Simulation summary

compound & case & theory & calculated smallest valence-to-conduction band gap at the same k-point [eV] \\
\hline
Bi2InSbTe6 & sheet & r²SCAN & 1.024 \\